NbS (niobium monosulfide) (space group P-6m2, #187) by SCAN+rVV10 => average DOS within approximately ±0.2 eV of the Fermi level 0.590 states/eV per atom, mean magnitude of the group velocity on the Fermi surface 5.959 10⁵ m/s